{"formula": "ordered Zr0.5Ti0.5Se2", "sg": "P2/m, #10", "xc": "r2SCAN+SOC", "near-Fermi-level density of states (DOS, window half-width ≈ 0.4 eV) [states/eV per atom]": 0.210}
{"formula": "PtPd5As", "sg": "P4/mmm, #123", "case": "aluminum incorporated on the arsenic sublattice, site fraction 1/4", "xc": "DFT-PBEsol", "substitution energy [eV]": -0.64}
{"formula": "Sc3Rh2Pt", "sg": "P4/mmm, #123", "xc": "DFT-PBEsol", "calculated band-gap energy [eV]": 0.00}
{"formula": "MnFeSi2(100) surface", "sg": "P21, #4", "case": "film thickness 13.3 Å", "xc": "DFT-r2SCAN", "remark": "doubtful", "work function φ [eV]": 4.28}
{"formula": "Pd5AgSn3", "sg": "P63/mcm", "xc": "DFT (LDA)", "near-Fermi-level density of states (DOS, window half-width ≈ 0.4 eV) [states/eV per atom]": 0.356}
{"formula": "Ba2CaAu(11-20) surface", "sg": "R3m, #160", "case": "film thickness 6.7 Å", "xc": "DFT-PBEsol", "calculated band-gap energy [eV]": 0.00}
{"formula": "CoPt2Cu", "sg": "R3m", "case": "(11-20) surface, 4.0 Å film", "xc": "DFT-PBEsol", "largest atomic spin magnetic moment [μB]": 2.049}
{"formula": "Mg2Si (magnesium silicide)", "sg": "P4/nmm, #129", "case": "(100)-oriented surface, film thickness 8.3 Å", "xc": "BLYP", "remark": "doubtful: it includes the strain energy of another functional's geometry", "surface energy σ [J/m^2]": 0.53}
{"formula": "SmVO3", "sg": "Pnma, #62", "xc": "MS-PBEl", "remark": "doubtful", "near-Fermi-level density of states (DOS, window half-width ≈ 0.4 eV) [states/eV per atom]": 0.918, "spin polarization near EF [%]": 38.57, "largest atomic spin magnetic moment [μB]": 5.256}
{"formula": "UCuSb2", "sg": "P4/nmm, #129", "xc": "optB86b-vdW+SOC", "magnetization M [μ_B/atom]": 0.46}
{"formula": "ScCuOS", "sg": "P4/nmm, #129", "xc": "DFT-r2SCAN", "bulk modulus B [GPa]": 109}
{"formula": "ZnCN2 (zinc cyanamide)", "sg": "I-42d, #122", "case": "(110)-oriented surface, film thickness 9.3 Å", "xc": "r2SCAN+D3(BJ)", "surface energy σ [J/m^2]": 0.51}
{"formula": "TiMo3Se5Te3", "sg": "P1", "case": "neutral Mo vacancy (site 1 of 3), 24-atom cell, from the pure elements", "xc": "rVV10", "defect formation enthalpy ΔHf [eV]": 3.54}
{"formula": "MgCu2P2O8", "sg": "P1, #1", "case": "neutral vacant copper site (site 2 of 2), simulation box of 26 atoms", "xc": "r2SCANh", "calculated largest energy gap near the Fermi level [eV]": 3.542, "calculated E_gap (HOMO-LUMO) [eV]": 0.434, "total spin moment per cell [μB]": 1, "largest atomic spin magnetic moment [μB]": 0.845}
{"formula": "Ti2WRh(110) surface", "sg": "P4/mmm, #123", "case": "film thickness 6.6 Å", "xc": "HSE03", "near-Fermi-level density of states (DOS, window half-width ≈ 0.2 eV) [states/eV per atom]": 1.014}
{"formula": "Mg2YPt9", "sg": "P4/mmm", "case": "Cu substituting for Mg, 1 in 4", "xc": "r2SCAN+SOC", "near-Fermi-level density of states (DOS, window half-width ≈ 0.4 eV) [states/eV per atom]": 0.768}
{"formula": "Mg3Y3AuCu2", "sg": "P-62m", "case": "(10-10) surface, 6.4 Å film", "xc": "DFT-HSE06", "calculated band-gap energy [eV]": 0.00}
{"formula": "PtCu6", "sg": "R-3, #148", "xc": "HSE12s", "near-Fermi-level density of states (DOS, window half-width ≈ 0.4 eV) [states/eV per atom]": 0.217}
{"formula": "Ti2Se3", "sg": "R-3, #148", "case": "neutral vacant titanium site (site 2 of 3), simulation box of 30 atoms", "xc": "GFN1-xTB (tight binding)", "remark": "doubtful: it relaxed to a cell whose proportions differ from the given one's by over 8%", "near-Fermi-level density of states (DOS, window half-width ≈ 0.4 eV) [states/eV per atom]": 2.418}
{"formula": "ordered Hg0.25Mg0.625Cd0.125Te", "sg": "Pm, #6", "xc": "HSEsol", "remark": "doubtful: it includes the strain energy of another functional's geometry", "enthalpy of mixing ΔH_mix from the R3m end members HgCd3Te4 and HgMg3Te4 [meV per atom]": 0.315}
{"formula": "Ag8Al3", "sg": "C2/m", "case": "(001) surface, 10.1 Å film", "xc": "r2SCAN+D3(BJ)-ATM+SOC", "near-Fermi-level density of states (DOS, window half-width ≈ 0.2 eV) [states/eV per atom]": 0.285}
{"formula": "ScTiVIr2", "sg": "I-4m2, #119", "xc": "DFT (LDA)", "near-Fermi-level density of states (DOS, window half-width ≈ 0.4 eV) [states/eV per atom]": 0.798}
{"formula": "FePt2Pd2Ni3", "sg": "P2/m, #10", "xc": "optB86b-vdW", "near-Fermi-level density of states (DOS, window half-width ≈ 0.4 eV) [states/eV per atom]": 1.281, "spin polarization near EF [%]": -50.01, "largest atomic spin magnetic moment [μB]": 3.038}
{"formula": "La2Pt3AgSi4", "sg": "P-4m2", "xc": "PET-OMat-S (machine-learned potential)", "bulk modulus B [GPa]": 129}
{"formula": "ilmenite-type ZnTiO3", "sg": "R-3", "case": "Na substituting for Zn, 1 in 8", "xc": "r2SCAN+rVV10", "calculated largest energy gap near the Fermi level [eV]": 3.539, "calculated E_gap (HOMO-LUMO) [eV]": 0.000, "measured": "undoped ZnTiO3 (R-3): band gap 3.1 eV"}
{"formula": "ZrNi8Zn3", "sg": "P3m1", "case": "Al substituting for Zn (next to 12 Ni, 1 Zn and 3 Zr), 1 in 9", "xc": "HISS", "near-Fermi-level density of states (DOS, window half-width ≈ 0.4 eV) [states/eV per atom]": 0.482}
{"formula": "Ti2SbTe2", "sg": "R-3m, #166", "case": "neutral antimony self-interstitial, 35-atom cell, chemical potentials of the pure elements", "xc": "rVV10", "defect formation enthalpy ΔHf [eV]": 2.07}
{"formula": "ordered Hf0.25Zr0.25Ti1.5Mn", "sg": "I4/mmm, #139", "xc": "HISS", "volume [Å3/atom]": 15.4}
{"formula": "Na2HgSe2", "sg": "I4/mmm, #139", "case": "lead incorporated on the sodium sublattice, site fraction 1/10", "xc": "DFT (LDA)", "total spin moment per cell [μB]": 0.926, "largest atomic spin magnetic moment [μB]": 0.388}
{"formula": "ordered Cd0.25Zn0.75S(11-20) surface", "sg": "R3m, #160", "case": "film thickness 3.9 Å", "xc": "DFT-PBEsol", "CBM depth below vacuum [eV]": 3.47}
{"formula": "Ra2TlTaO6", "sg": "Fm-3m", "xc": "HSE12s", "remark": "doubtful", "hole effective mass mh* harmonically averaged over directions [m₀]": 0.681}
{"formula": "In2AlPAs2", "sg": "P-3m1, #164", "case": "neutral phosphorus self-interstitial, simulation box of 24 atoms", "xc": "DFT-r2SCAN", "largest displacement magnitude among host-lattice atoms [Å]": 1.812}